According to HISS, Cs2HfI6 (Fm-3m) has a calculated smallest valence-to-conduction band gap at the same k-point of 3.542 eV.
At the GGA-PBEsol level, BiSeO (I4/mmm) (at 6 GPa) shows a calculated smallest valence-to-conduction band gap at the same k-point of 0.507 eV.
At the GW (G₀W₀@r2SCAN) level, MgZnGe2As4 (I-4) shows a calculated smallest valence-to-conduction band gap at the same k-point of 1.270 eV.
At the optB88-vdW level, Be3Cd3Se5Te (P3m1) shows a calculated smallest valence-to-conduction band gap at the same k-point of 1.017 eV.
At the GGA-PBEsol level, K2PtF4Cl2 (I4/mmm) shows a calculated smallest valence-to-conduction band gap at the same k-point of 1.832 eV.
According to HSE, C (Fd-3m) (+2.25% shear strain between [001] and [110]) has a calculated smallest valence-to-conduction band gap at the same k-point of 6.656 eV, a total energy per atom referenced to zero strain of 5.355 meV/atom and a shear stress σs of 13.69 GPa. In experiments on unstrained C (diamond, Fd-3m), the smallest direct gap is 7.3 eV (Γ25'v to Γ15c).
At the LDA level, Cs2NaKSe2 (P4mm) shows a calculated smallest valence-to-conduction band gap at the same k-point of 1.288 eV.
According to DD-RSH-CAM, V2CdO6 (C2/m) (on the lattice of ZnV2O6) has a calculated smallest valence-to-conduction band gap at the same k-point of 5.405 eV.
At the LAK level, AlIn4N5 (I-4m2) shows a calculated smallest valence-to-conduction band gap at the same k-point of 0.766 eV.
According to SCAN0, Hg2Cd2SeTe3 (P3m1) has a calculated smallest valence-to-conduction band gap at the same k-point of 1.020 eV.
According to r2SCAN0, HfMgF6 (Fm-3m) has a calculated smallest valence-to-conduction band gap at the same k-point of 10.97 eV.
At the r2SCAN-L level, B4 MgSe shows a calculated smallest valence-to-conduction band gap at the same k-point of 3.207 eV. As measured, MgSe (zinc blende, F-43m) has a band gap of 4.05 eV (300 K).